BeCd3Se4 (I-42m, No. 121) | G0W0@r2SCAN (with r2SCAN's spin-orbit coupling added) | calculated minimum direct band gap (G0W0+SOC) 2.22 eV | calculated direct QP gap minus fundamental QP gap (G_0W_0, SOC included) 0.00 eV
GaNb(PO4)2(SO4) (Cc) | G0W0@r2SCAN (with r2SCAN's spin-orbit coupling added) | calculated minimum direct band gap (G0W0+SOC) 5.59 eV | calculated direct QP gap minus fundamental QP gap (G_0W_0, SOC included) 0.00 eV
SnBaLi2S4 (I-42m, No. 121) | G0W0@r2SCAN (with r2SCAN's spin-orbit coupling added) | calculated minimum direct band gap (G0W0+SOC) 4.35 eV | calculated direct QP gap minus fundamental QP gap (G_0W_0, SOC included) 0.00 eV
Ag2SeO4 (Fddd, No. 70) | G0W0@r2SCAN (with r2SCAN's spin-orbit coupling added) | calculated minimum direct band gap (G0W0+SOC) 2.33 eV | calculated direct QP gap minus fundamental QP gap (G_0W_0, SOC included) 0.00 eV
BeAg2GeSe4 (I-4, No. 82) | G0W0@r2SCAN (with r2SCAN's spin-orbit coupling added) | calculated minimum direct band gap (G0W0+SOC) 1.79 eV | calculated direct QP gap minus fundamental QP gap (G_0W_0, SOC included) 0.00 eV
MgCdSe2 (Pna21) | G0W0@r2SCAN (with r2SCAN's spin-orbit coupling added) | calculated minimum direct band gap (G0W0+SOC) 3.03 eV | calculated direct QP gap minus fundamental QP gap (G_0W_0, SOC included) 0.00 eV
HfSr6O8 (Fm-3m, No. 225) | G0W0@r2SCAN (with r2SCAN's spin-orbit coupling added) | calculated minimum direct band gap (G0W0+SOC) 5.77 eV | calculated direct QP gap minus fundamental QP gap (G_0W_0, SOC included) 0.00 eV
AgMg2GaTe4 (I-42m) | G0W0@r2SCAN (with r2SCAN's spin-orbit coupling added) | calculated minimum direct band gap (G0W0+SOC) 2.32 eV | calculated direct QP gap minus fundamental QP gap (G_0W_0, SOC included) 0.00 eV
InGa2N3 (Cmc21) | G0W0@r2SCAN (with r2SCAN's spin-orbit coupling added) | calculated minimum direct band gap (G0W0+SOC) 2.28 eV | calculated direct QP gap minus fundamental QP gap (G_0W_0, SOC included) 0.00 eV
Au2CdGeSe2S2 (C2, No. 5) | G0W0@r2SCAN (with r2SCAN's spin-orbit coupling added) | calculated minimum direct band gap (G0W0+SOC) 2.85 eV | calculated direct QP gap minus fundamental QP gap (G_0W_0, SOC included) 0.24 eV
In2TeSe2 (I41md) | G0W0@r2SCAN (with r2SCAN's spin-orbit coupling added) | calculated minimum direct band gap (G0W0+SOC) 2.49 eV | calculated direct QP gap minus fundamental QP gap (G_0W_0, SOC included) 0.00 eV
baddeleyite (ZrO2) | G0W0@r2SCAN (with r2SCAN's spin-orbit coupling added) | calculated minimum direct band gap (G0W0+SOC) 5.62 eV | calculated direct QP gap minus fundamental QP gap (G_0W_0, SOC included) 0.05 eV